DFT results

Calculations on rhombohedral InSbSe (R-3m) with optB86b-vdW yield a density ρ of 5.47 g/cc, an E_hull (compound itself excluded from the hull) of 216 meV/atom and a density of states at the Fermi level of 0.75 per eV per atom.
With r²SCAN, we obtain for hexagonal BaSr2Al5 (P63/mmc) a degree of current spin polarization (negative when minority-spin dominated) of 0.00 %, a smallest unscreened plasma frequency for any polarisation direction of 2.48 eV, a maximum plasma frequency over all directions of 3.04 eV, a ρλ of 29.6 10⁻¹⁶ Ω m², a minimum ρλ over the transport axes of 28.3 10⁻¹⁶ Ω m² and a product of bulk resistivity and mean free path along the least favourable axis of 32.6 10⁻¹⁶ Ω m².
Calculations on the (013) surface of Sc5Ni4Ge6 (Immm) (no spin) with r²SCAN+rVV10 yield a vacuum work function of 3.76 eV.
Calculations on tetragonal BaSnSb2 (I4/mcm) with r²SCAN+rVV10 yield a density ρ of 6.20 g/cc, an E_hull (compound itself excluded from the hull) of 7 meV/atom, a cohesive energy Ec of 3.49 eV/atom and a density of states at the Fermi level of 0.15 per eV per atom.